Simulation summary

1. WCoSi (Pnma): r²SCAN+rVV10 maximum magnetic moment on an individual atom 0.29 μ_B, magnetization 0.00 T, abs(P(E_F)) 0.0 %, energy gain of the FM state over the most stable alternative spin configuration -1 meV per magnetic atom
2. InGeAsSe (P-3m1): r²SCAN+rVV10 density ρ 5.31 g cm⁻³, cohesive energy (E_coh) 3.43 eV per atom